First-principles data

1. gas-phase reaction MnCp(CO)2(NCMe) → MnCp(CO)(NCMe) + CO, NCMe: acetonitrile: ωB97M-V//PBE0-D3(BJ) (remark: this method missed its lab check; unsure, as CCSD(T) disagrees) ΔrG (700 K, 1 bar) 13 kJ mol⁻¹